{"formula": "cubic Y2O3", "sg": "Ia-3", "case": "interstitial H next to interstitial H, charge -1, spin 1/2, about C3 symmetry", "xc": "HSE06", "remark": "this charge is never the stable one", "net spin on all the H atoms [electrons]": 0.63, "net spin on all the O atoms [electrons]": 0.37, "net spin on all the Y atoms [electrons]": 0.00}